DFT results

[PBEsol] monoclinic Ge₉Si₇ [Cm, No. 8], aluminum at the germanium position (AlGe) (site 8 of 9), 1/18 substitution (remark: doubtful: it relaxed to a cell whose proportions differ from the given one's by over 8%): calculated largest Eg near the Fermi energy = 0.299 eV, calculated HOMO-LUMO energy gap ΔEHL = 0.000 eV
[N12-SX] (112̄0) hexagonal FrPbCO₃F surface [P6̄m2, No. 187], 5.4 Å thin film: calculated band-gap energy = 5.0 eV
[PBEsol] trigonal CoAg₃Cu₂ [P3m1, No. 156]: magnetization M = 0.3 μB per atom
[HSE06] monoclinic In₂Al₆As₆BiSb [Cm, No. 8]: calculated band-gap energy = 0.7 eV